AlGe2TaO6 in Fm-3m, at 8 GPa by PBE0@PBE -> theoretical electronic band gap 3.77 eV
cubic ordered Ge$_{0.125}$Si$_{0.875}$ in No. 215, biaxially strained by -3.6% in the (001) plane, cell otherwise fixed by PET-MAD-S 1.6 (machine-learned potential) (remark: without LO-TO splitting) -> ω$_{max}$(Γ) 549 1/cm